Simulation summary

[PBEsol] MgY2Ag [Fm-3m]: C44 = 32.93 GPa, Poisson's ratio (Hill) = 0.326, polycrystalline longitudinal sound velocity = 4.064 km/s, polycrystalline transverse sound velocity = 2.065 km/s, θ_D from elastic constants = 237.0 K
[PBEsol] ScAgPdIn [I-4m2], on the lattice of ScIrPdIn: lowest zone-centre optic mode frequency (negative when imaginary) = 116.7 cm⁻¹
[MACE-MPA-0 (machine-learned potential)] Ba2ScNaO4 [P4/mmm]: C44 = 10.08 GPa, Poisson's ratio (Hill) = 0.325
[r2SCAN+D3(BJ)-ATM] R-niobium pentoxide, ε_[001] = -3%, uniaxial (remark: without LO-TO splitting): highest optical phonon frequency at Γ = 822 cm⁻¹ [lab value: unstrained Nb2O5 (N, C2/m): highest zone-centre phonon 995 cm⁻¹ (298 K)]
[LDA] InCd2AgS4 [I-42m], (001)-plane biaxial strain: -4.5%: mean atomic volume = 23 Å³/atom
[r2SCAN] Pb2CdSnTe4 [R3m], +1% uniaxial strain along [0001] (remark: doubtful: the cell may not be fully relaxed): mean nearest-neighbor separation = 3.162 angstrom, shortest center-to-vertex distance in the Pb coordination polyhedron = 3.229 angstrom, maximum distance from Pb to its first-shell neighbors = 3.285 angstrom
[revPBE0] zinc-blende ZnSe, (110)-plane biaxial strain: +2%: calculated VBM–CBM gap = 2.9 eV [lab value: unstrained ZnSe (cubic, F-43m): band gap 2.67 eV (300 K)]
[HSE06] V2CGa [R-3m]: mean atomic volume = 12 Å³/atom
[PBEsol] Sc4CaSrO8 [F-43m], +2.25% biaxial strain parallel to (110), zero out-of-plane strain: energy difference ΔE with respect to the unstrained lattice = 13.02 meV per atom, mean in-plane stress σ_∥ (positive = tensile) = 6.564 GPa
[PET-MAD-S 1.6 (machine-learned potential)] LaHfP2 [R-3m]: G_VRH = 65.32 GPa, Young's modulus E in the Hill approximation = 160.4 GPa, C11 = 174.0 GPa, C12 = 43.20 GPa, C13 = 70.59 GPa, C33 = 168.7 GPa
[r2SCAN+SOC] Pt3Au2 [P-3m1]: heat of formation = 0.0 eV per atom
[evGW0@r2SCAN] Ag3H2F [I4/mmm]: calculated VBM–CBM gap = 1.4 eV